Calculated properties

## elementary step CH3CH2CH2CH3* → CH3CH2CH2CH2* + H* on the Al-terminated (110) surface of γ-TiAl
RPBE//rev-vdW-DF2 results
remark: not checked against measurements
ΔE_r (each adsorbed species calculated separately): 0.47 eV

## the reaction RhCp(CO)2* → Rh(CO)2* + (Cp)* on Rh(111)
RPBE//rev-vdW-DF2 results
remark: this method puts whole depositions too far uphill
ΔE_r (each adsorbed species calculated separately): -0.24 eV

## Mo(110) with a terrace Cl density of 0.9 per nm², etch step *MoCl2 + *Cl → MoCl3(g) (the Mo is an adatom, and takes Cl from the terrace), surface unit cell of 1.12 nm²
RPBE//r2SCAN+rVV10 results
remark: not checked against measurements; other bonds change too; the open-shell product is less sure
reaction energy to the separated products: 3.95 eV
desorption energy of the product molecule: 3.59 eV
desorption energy of the gaseous product relative to its most stable adsorbed state found: 3.36 eV

## cyclo[CCH(O)CHCH2CHCH]* + O* → cyclo[CCH(O)CHCHCHCH]* + OH* on Ir(211)
optB88-vdW//rev-vdW-DF2 results
remark: not checked against measurements
ΔE_r (each adsorbed species calculated separately): -0.04 eV

## the reaction Ru(cod)* + O* → Ru(cyclo[CCH2CH2CHCHCH2CH2CH])* + OH* on Ru(0001), cod: 1,5-cyclooctadiene
rev-vdW-DF2 results
remark: this method puts whole depositions too far uphill
ΔE_r (each adsorbed species calculated separately): 0.25 eV

## the reaction Ta(CH3)2(NH2)Cl2* + H* → Ta(CH3)(NH2)Cl2* + CH4* on N-terminated ε-TaN(10-11)
r2SCAN+rVV10//rev-vdW-DF2 results
remark: this method puts whole depositions too far uphill
ΔE_r (each adsorbed species calculated separately): -0.18 eV

## CuO(a) → Cu(a) + O(a) dissociation step on the Cu(111) facet
optB88-vdW//rev-vdW-DF2 results
remark: this method puts whole depositions too far uphill
ΔE_r (each adsorbed species calculated separately): -0.12 eV

## Si(100)-(2×1) slab fully H-capped at the dimers, one H per dimer atom, etch step (*Si)2(*SiH)SiF + HF(g) + HF(g) → (*Si)2SiF2 + *SiH2 + HF(g) (HF breaking the Si-Si dimer bond, with a second HF as the proton's relay), surface unit cell of 1.18 nm²
HSE06-D3(BJ)//r2SCAN+rVV10 results
remark: not checked against measurements; other bonds change too
E(adsorbed products) − E(separated reactants): 0.20 eV

## the reaction CH3CH(CH3)NCHCH3* → CH3CH(CH3)NCCH3* + H* on Al-terminated θ-CuAl2(001)
RPBE//rev-vdW-DF2 results
remark: not checked against measurements
ΔE_r (each adsorbed species calculated separately): 0.62 eV

## CH3N(CH2)NH2* → CH3N(CH)NH2* + H* on W(110)
r2SCAN+rVV10//rev-vdW-DF2 results
remark: not checked against measurements
ΔE_r (each adsorbed species calculated separately): -0.83 eV

## bare C54-TiSi2(001), reaction HfCp2Cl2 → Hf(C5H5)2Cl* + Cl* (HfCp2Cl2 = dichlorobis(cyclopentadienyl)hafnium), 1.57 nm² cell
optB88-vdW//r2SCAN+rVV10 results
remark: not checked against measurements; the slab has a lower form
ΔE_r for forming the adsorbed products from the non-interacting reactants: -1.94 eV

## AlN(0001) with a mixed 3:1 NH2:NH3 termination, one group on every top Al atom, reaction N-H* + RuCpEt(CO)2 → N-Ru(C5H5)(CO)2* + C2H6 (RuCpEt(CO)2 = dicarbonyl(cyclopentadienyl)(ethyl)ruthenium), 1.00 nm² surface unit cell
optB88-vdW//r2SCAN+rVV10 results
remark: not checked against measurements; the polar slab has an unscreened field
ΔE_r for forming the adsorbed products from the non-interacting reactants: -0.06 eV
reaction energy from the separated reactants to the separated products: 0.35 eV
desorption energy E_des of the gas-phase product: 0.41 eV

## surface reaction cyclo[CH(SiCl2)CHCHCHCH]* → (C5H5)* + SiCl2* over the Ni/Si-terminated (111) plane of NiSi
RPBE//rev-vdW-DF2 results
remark: not checked against measurements
ΔE_r (each adsorbed species calculated separately): -0.50 eV

## Si0.5Ge0.5(100)-(2×1), with one H on each dimer atom, etch step F2(g) → F (on a further Si) + F (on the site's own Si and its neighbour Ge), with the surface's Si-Ge (the named bond) parted (the first reaction of F2 near the Si-Ge dimer bond of (*Ge)(*GeH)(*Si)SiH), at a site where one Si atom starts bonded to H at 1.49, Si at 2.36, Ge at 2.40, Ge at 2.45 Å, 1.22 nm² cell
rev-vdW-DF2//r2SCAN+rVV10 results
remark: not checked against measurements; one random arrangement of the alloy
ΔE from the separated reactants to the product: -5.83 eV

## clean TiN(100) surface, reaction CF3COOH → O2CCF3* + H* (with the H going to the surface's N), 1.16 nm² surface unit cell
optB88-vdW//r2SCAN+rVV10 results
remark: not checked against measurements
ΔE_r for forming the adsorbed products from the non-interacting reactants: -1.92 eV

## the reaction TaCp(CO)2* → TaCp(CO)* + CO* on Al-terminated Al3Ta(110)
optB88-vdW//rev-vdW-DF2 results
remark: this method puts whole depositions too far uphill
ΔE_r (each adsorbed species calculated separately): 0.23 eV

## SiHBr2_ads → SiBr2_ads + H_ads on silicon-terminated tetragonal WSi2(112)
rev-vdW-DF2 results
remark: not checked against measurements
ΔE_r (each adsorbed species calculated separately): -0.37 eV

## reaction MoI4* + SiI3* → MoI3* + SiI4* on the Si-terminated Mo3Si(110) surface
RPBE//rev-vdW-DF2 results
remark: this method puts whole depositions too far uphill
ΔE_r (each adsorbed species calculated separately): -0.15 eV

## amorphous Al2O3 with 7.2 OH/nm², reaction O-H* + BuCCH → O-(BuCCH·H)* (BuCCH = 1-hexyne), 1.11 nm² surface unit cell
r2SCAN+rVV10 results
remark: not checked against measurements; includes a surface proton's move; one patch of a glass that a learned potential made; other bonds change too; the slab has a lower form
ΔE_r for forming the adsorbed products from the non-interacting reactants: -0.87 eV

## CH2NCCH* dissociation to CHCNCH* + H* on the CoAl(110) surface exposing both Al and Co
optB88-vdW//rev-vdW-DF2 results
remark: not checked against measurements
ΔE_r (each adsorbed species calculated separately): -0.48 eV

## the reaction CH3OH* → CH3* + OH* on Si-terminated hexagonal MoSi2(10-11)
RPBE//rev-vdW-DF2 results
remark: not checked against measurements
ΔE_r (each adsorbed species calculated separately): -1.62 eV

## a-Si3N4 surface at coverages of 4.3 nm⁻² for NH2 and 4.3 nm⁻² for NH, etch step (*N)3Si(NH2) + HF(g) + NH3(g) → (*N)2SiF(NH2) + *NH + NH3(g) (HF breaking the Si-N back bond, with NH3 as the proton's relay), four-coordinate Si site, Si-N = 1.72/1.75/1.77/1.77 Å in the initial state, 1.77 Å bond dissociates, 1.16 nm² periodic cell
rev-vdW-DF2//r2SCAN+rVV10 results
remark: not checked against measurements; its edge-sharing tetrahedra may be unusually reactive; one patch of a glass that a learned potential made; one site of one small amorphous model; the surface is metastable, as it has a lower form
reaction energy from separated reactants to separated products: -1.05 eV
final-state energy relative to the separated reactants (products still adsorbed): -1.40 eV
desorption energy E_des of the volatile product: 0.36 eV

## tetragonal SrTiO3(001) exposing a bare TiO2 surface plane, etch step *OH + *OH → *O + H2O(g) (H2O forming from OH and a neighbouring OH; once the site has reacted with 2 HBr), surface unit cell of 1.21 nm²
r2SCAN+rVV10 results
remark: not checked against measurements; the initial surface may have a lower form
reaction energy to the separated products: 2.13 eV
ΔE_rxn (to adsorbed products): 0.78 eV

## amorphous TiO2 with 4.1 OH per nm², reaction O-H* + HfCl4 → O-HfCl3* + HCl at a full inhibitor layer of butanethiol (bound by BuSH + OH* → C4H9S* + H2O; 2.7 per nm²), 1.46 nm² cell
rev-vdW-DF2//r2SCAN+rVV10 results
remark: not checked against measurements; one patch of a glass that a learned potential made
ΔE_r for forming the adsorbed products from the non-interacting reactants: -0.86 eV
reaction energy from the separated reactants to the separated products: -0.38 eV

## adsorbate-free Ge(001)-(2×1), reaction Ga(CH3)3(g) → Ga(CH3)2* + CH3* (dissociative adsorption; the two halves go to the two atoms of one dimer) at whichever two nearby dimer atoms give the lowest path (bare Ge and bare Ge), surface cell area 2.56 nm²
HSE06-D3(BJ)//r2SCAN+rVV10 results
remark: not checked against measurements
ΔE_rxn from the separated reactants to the product: -2.22 eV

## SiH3F* dissociation to SiH3* + F* on the CoSi(100) surface exposing both Co and Si
r2SCAN+rVV10//rev-vdW-DF2 results
remark: not checked against measurements; the slab's lower magnetic state isn't used
ΔE_r (each adsorbed species calculated separately): -0.19 eV